With r²SCAN, we obtain for Ag2Zn (C2/m) a ⟨V_Bader⟩(Ag) of 17.5 Å^3 and a ⟨V_Bader⟩(Zn) of 13.4 Å^3.